H2S on unpassivated, bare Mo(110), coverage 0.89 × 10¹⁴ cm⁻², molecular state | r2SCAN+rVV10 (remark: at best metastable, as a reacted form is lower in r2SCAN+rVV10) | deformation energy of the surface: 0.10 eV | deformation energy of the adsorbate: 0.02 eV | interaction energy of the deformed adsorbate and surface: -1.47 eV | nonlocal dispersion term of the adsorption energy: -0.23 eV | zero-point energy change on adsorption: 0.09 eV | highest harmonic wavenumber of the adsorbate: 2441 cm-1
densified amorphous SiO2 network, one N2 molecule, at the migration bottleneck of one glass model, inside a ring with 7 Si and 7 O members, centred 1.93 Å from the nearest atom before gas insertion, tightest contact 2.45 Å from guest N to host O | r2SCAN+rVV10 (remark: not checked against measurements; the glass is a bond-switching model) | barrier to permeation (highest point of the easiest path through the glass, relative to the free gas): 2.03 eV | barrier to diffusion (highest point of the easiest path through the glass, relative to the lowest site): 2.05 eV | zero-point correction to the barrier to permeation: 0.07 eV
gas-phase electron-impact dissociative ionization e + IrF3(OH) → IrF3⁺ + OH + 2e | r2SCAN-D4//ωB97X-D3(BJ) (remark: not checked against measurements; includes a large, rough spin-orbit shift; a ground state's spin is unsure) | thermochemical threshold energy at 0 K: 14.21 eV
polar orthorhombic (Pca21) Hf0.5Zr0.5O2 with Ce on 6.25% of the cation sites, epitaxially strained to the (111) plane of the polar phase at -1% biaxial strain, in its own lowest-energy orientation, single Hf15Zr15Ce2O64 SQS | GGA-PBEsol (remark: not checked against measurements) | shortest edge of the pseudocubic cell: 5.049 Å | middle edge of the pseudocubic cell: 5.074 Å | longest edge of the pseudocubic cell: 5.231 Å
reaction CH2CCH* + O* → CH2CC* + OH* on the Cu(111) surface | harmonic transition-state theory on rev-vdW-DF2 (remark: this method missed its lab check on barriers) | log10 of the forward rate constant in s⁻¹ (200 °C, per site at unit coverages): 5.7 | log10 of the forward rate constant in s⁻¹ (300 °C, per site at unit coverages): 7.0 | log10 of the forward rate constant in s⁻¹ (400 °C, per site at unit coverages): 7.9 | log10 of the backward rate constant in s⁻¹ (300 °C, per site at unit coverages): 5.6
gas-phase dissociation P(vinyl) → P + C2H3 | CCSD(T)//ωB97X-D3(BJ) (remark: not checked against measurements) | bond dissociation energy at 0 K: 3.54 eV
β-Si3N4 in P63/m, C on N's site next to interstitial O, charge 0, spin 1/2, on the N site with 3 Si at a mean 1.74 Å, about Cs symmetry, nucleus: Si with 3 N at 1.72 to 1.73 Å and 1 C at 1.89 Å, 2.54 Å from the atom with the most spin, mean of 2 alike | HSE | net spin on the atom (in its Voronoi cell): 0.052 electrons | net s spin on the atom (in its PAW sphere): 0.013 electrons | net p spin on the atom (in its PAW sphere): 0.028 electrons | net d spin on the atom (in its PAW sphere): 0.006 electrons
O-site N dopant in amorphous InGaZnO (In/Ga/Zn = 10/1/1), at an O site with original In–O bond lengths of 2.07, 2.10 and 2.16 Å, EF at the CBM, referenced to ½N2 and ½O2 | r²SCAN (remark: a learned potential made the glass; not checked against measurements, and a related check on crystals missed; one site in one model) | formation energy (charge +1): 5.20 eV
Cl at the Cu(111)/Ta-terminated rock-salt TaN(111) coincidence interface, 0.72 nm² of interface per solute atom, surface cell ratio 13:9, relative rotation 13.9°, residual TaN strain -2.3% / -2.3% | RPBE (remark: the same calculation in r2SCAN missed its lab check; an idealized interface, with no sites tried inside the TaN; the partner has distorted; the conductor would break within itself first) | Rice-Wang change in the work of separation per solute atom (negative if embrittling) (solute on the TaN fracture surface): -4.46 eV
perovskite BaTiO3 with 2 Nb for Ti and 1 Ba vacancy in 8 formula units, lowest arrangement found, stress-free, space group Cm, pseudocubic axes a ≤ b ≤ c | r2SCAN+rVV10 (remark: not checked against measurements; includes local shifts around the defects) | mean polar displacement of Ti along a: 0.077 Å | mean polar displacement of Ti along b: 0.077 Å | mean polar displacement of Ti along c: 0.110 Å
hydroxylated α-Al2O3 substrate, (0001) face, bridging OH site density 15.3 nm⁻², reaction O-H* + SiH3(NSi2H6) → O-SiH3* + disilazane (first ligand exchange), 1.37 nm² simulation cell | ωB97M-V//r2SCAN+rVV10 (remark: not checked against measurements) | adsorption energy before reaction (negative if bound): -0.65 eV | reaction energy (from the separated reactants to the separated products): -0.42 eV | reaction energy (from the separated reactants to the separated products, at the best site found): -0.62 eV | reaction energy (from the separated reactants to the adsorbed products, before desorption): -1.29 eV | desorption energy of the gaseous product: 0.88 eV
the aqueous conversion of [SnCl2(OH)2(H2O)2] (octahedral, singlet) to [SnCl2(OH)2(H2O)] (trigonal bipyramidal, singlet), balanced by liquid water | LC-ωPBE-D3(BJ)/SMD//B3LYP-D4 with no outer waters (remark: not checked against measurements) | standard Gibbs energy change at 25 °C: 5.2 kJ/mol
O vacancy in the near-interface region of SiO2 on polar-face 4H-SiC, 0.9 Å into the amorphous SiO2 from interface 1, the Si face, (0001), of 4H-SiC against SiO2, total charge +1, reaction: Si-H-Si → Si-Si + H on a nearby anion | HSE06 + transition-state theory with a kT/h prefactor (remark: one path at one site in one model; the products have a lower arrangement; not checked against measurements) | log10 of the zero-point-corrected reverse rate per second (at 125 °C): -5.0 | log10 of the zero-point-corrected reverse rate per second (at 400 °C): 2.6
HCOOH* → CHOH* + O* on Ru(0001) already carrying 5.9 × 10¹⁴ CO/cm², periodic surface cell of 1.02 square nanometres | harmonic transition-state theory on optB88-vdW//rev-vdW-DF2 (remark: the same calculation in rev-vdW-DF2 missed its lab check on clean surfaces' barriers; an adsorbed state may be short-lived) | log10 of the backward rate constant in s⁻¹ (300 °C, per site at unit coverages): 1.4
S-Al2CuMg | r2SCAN + Boltzmann transport (remark: this method missed its lab check) | phonon-limited resistivity at 295 K (along a): 5.60 μΩ cm | phonon-limited resistivity at 295 K (along b): 8.83 μΩ cm | phonon-limited resistivity at 295 K (along c): 5.12 μΩ cm | phonon-limited resistivity at 295 K (averaged over directions): 6.16 μΩ cm
O vacancy near the amorphous-Al2O3/bixbyite-In2O3(001) interface, 4.8 Å into the bixbyite In2O3 from interface 2, total charge 0, reaction: the O vacancy + H2 → 2 H on its cations | HSE (remark: one path at one site in one model; not checked against measurements) | energy of the initial state relative to the neutral site alone and H2 in the gas: 1.43 eV | energy of the transition state relative to the neutral site alone and H2 in the gas: 2.12 eV | energy of the final state relative to the neutral site alone and H2 in the gas: 0.64 eV
gaseous TiCpBr, name: bromo(cyclopentadienyl)titanium | ωB97M-V//ωB97X-D3(BJ) | Ti 3d share of the orbital emptied by vertical ionization: 71 % | Ti 4s share of the orbital emptied by vertical ionization: 21 % | root-mean-square radius of the orbital emptied by vertical ionization: 1.4 Å
vacuum-separated ZrO2 (100) slab containing 6 cation layers and constructed from the monoclinic structure (space group P21/c), 28 Å² surface cell, 2 HCl added to each of the top and bottom faces | one-shot HSE06 on r2SCAN+rVV10 orbitals and geometries (remark: not checked against measurements; sensitive to the arrangement of H; the k-mesh can miss a band edge) | ionisation energy (mean of both faces): 8.64 eV | electron affinity (mean of both faces): 3.92 eV | calculated band gap (counting any surface states): 4.7 eV
gaseous SiH2F, name: fluorosilyl radical | CCSD(T)//ωB97X-D3(BJ) (remark: not checked against measurements) | vertical ionization energy: 9.09 eV | vertical electron affinity: 0.89 eV | anion vertical detachment energy: 2.01 eV
amorphous oxide with a metal composition of In:Ga:Zn = 4:2:3, O atom (bonded to 2 Ga and 1 Zn; 3.23 Å from the defect) at an O vacancy holding one H (charge +1; as H on metal; the missing O was bonded to 1 In, 1 Ga and 1 Zn; nearest metals Ga at 1.9 Å, Zn at 2.3 Å, In at 2.6 Å, Zn at 3.0 Å and In at 3.5 Å) | r²SCAN (remark: such values missed their lab check; a learned potential made the glass) | quadrupole coupling C_Q of ¹⁷O: 4.52 MHz | field-gradient asymmetry η: 0.37
amorphous HfO2 with 6.7 OH per nm², reaction O-H* + MoO2Cl2 → O-MoO2Cl* + HCl at a full inhibitor layer of (dimethylamino)trimethylsilane (bound by SiMe3(NMe2) + H* → SiC3H9* + C2H7N; 2.5 per nm²), 1.19 nm² cell | r2SCAN+rVV10 (remark: not checked against measurements; one patch of a glass that a learned potential made) | reaction energy (from the separated reactants to the separated products): -0.33 eV
C in Fd-3m, Ga on C's site | DD-RSH-CAM (remark: this method missed its lab check) | highest stable charge: 1 e | lowest stable charge: -1 e
gaseous Ir(N2), name: (dinitrogen)iridium | CCSD(T)//ωB97X-D3(BJ) (remark: not checked against measurements; includes a large, rough spin-orbit shift; a ground state's spin is unsure) | adiabatic electron affinity: 1.38 eV | anion vertical detachment energy: 1.38 eV
bare Ni(111) substrate, ordered monolayer of the thiol C2H6S (R-SH → RS* + ½ H2, R = ethyl) | r2SCAN+rVV10 on rev-vdW-DF2 geometries (remark: not checked against measurements; a small difference, which magnifies errors) | reaction energy per added molecule (on going from 3.85 to 4.81 per nm², negative if favourable): -2.0 eV | reaction energy per added molecule (on going from 4.81 to 5.50 per nm², negative if favourable): -1.7 eV
H-covered Si(110) with one adatom bound to each topmost Si, etch step Cl2(g) → Cl (on a further Si) + Cl (on the site's own Si and its neighbour H), with the surface's Si-H (the named bond) parted (the first reaction of Cl2 near the Si-H end group's bond of (*Si)(*SiH)2SiH), lateral cell size: 1.25 nm² | r2SCAN+rVV10 (remark: so low a frequency is only rough) | lower bound on the transition state's imaginary frequency: 155 cm-1
InGaZnO4 (amorphous, low density, 4.75 g/cm³), O atom (bonded to 1 In, 1 Ga and 1 Zn at 1.78 to 2.07 Å), no defects, quench #3 | r2SCAN with semicore states (remark: such values missed their lab check; a learned potential made the glass; the sign means little, as η is near 1) | quadrupole coupling C_Q of ¹⁷O: 4.75 MHz
gaseous Zr(NMe2)2, name: bis(dimethylamido)zirconium | ωB97M-V//ωB97X-D3(BJ) | Zr 5s share of the extra electron's orbital in the relaxed anion: 60 % | Zr 4d share of the extra electron's orbital in the relaxed anion: 23 % | share of the extra electron's orbital in the relaxed anion that lies outside the free atoms' occupied shells: 12 % | root-mean-square radius of the extra electron's orbital in the relaxed anion: 2.8 Å
Ge, substitutional N atom, energetically preferred configuration in each charge state | HSE | relaxation volume (charge +1, Fermi level at the valence band top): -25.4 Å³ | relaxation volume (charge +1, Fermi level at the conduction band bottom): -17.2 Å³ | slope of the formation energy with tensile biaxial strain in the (001) plane (charge +1, Fermi level at the valence band top): 149 meV/% | slope of the formation energy with tensile strain under uniaxial stress along [110] (charge +1, Fermi level at the valence band top): 73 meV/%
gas-phase dissociative ionization e⁻ + Ru(PhEt)(C4H6) → Ru(PhEt)⁺ + 1,3-C4H6 + 2 e⁻, PhEt: ethylbenzene, ligand: butadiene | B2GP-PLYP-D3(BJ)//ωB97X-D3(BJ) (remark: not checked against measurements) | thermochemical threshold energy at 0 K: 10.13 eV
gas-phase dissociative ionization e⁻ + Ta(NtBu)(OH)3 → Ta(OH)3 + NtBu⁺ (rearranged) + 2 e⁻ | PBE0-D3(BJ)//ωB97X-D3(BJ) (remark: not checked against measurements) | thermochemical threshold energy at 0 K: 11.81 eV
Rh, r²SCAN geometry | PBEsol + Boltzmann transport with a constant mean free path (remark: the same calculation in r2SCAN missed its lab check) | ordinary weak-field Hall coefficient at 295 K (negative if electron-like): -0.004 ×10⁻¹⁰ m³/C
Si2N2O in Cmc21, Fe on Si's site, in its lowest form at each charge | HSE (remark: not checked against measurements) | relaxation volume (charge 0): 4.9 Å³